Calculated properties

When a single Co adatom on one layer of pseudomorphic Ni on Cu(111) is calculated with DFT-PBEsol (remark: the added element's arrangement is assumed), the nearest-neighbour distance to Ni at the saddle point for the most facile hop is 2.15 Å, the h$_{TS}$ of the easiest hop (zero at the clean surface's outermost atom) is 1.53 Å, the atoms-in-molecules (AIM) charge at the saddle point of the minimum-barrier hop is 0.19 e and the abs(μ$_{spin}$) on the adatom (Hirshfeld, easiest-hop saddle) is 2.19 Bohr magnetons.